First-principles data

Crystal & Symmetry & Functional & Hill shear modulus [GPa] & Young's modulus E in the Hill approximation [GPa] & Maximum zone-centre vibrational frequency of the computational cell [1/cm] & Alloy formation enthalpy from the R-3c parent compounds In2O3 and Al2O3 [meV atom⁻¹] & ν_VRH & Polycrystalline longitudinal elastic wave velocity vl [km/s] \\
\hline
ordered Al1.5In0.5O3 & R3 & DFT (PBE) & 108.9 & 276.6 & 686.0 & 56.04 & 0.270 & 8.332 \\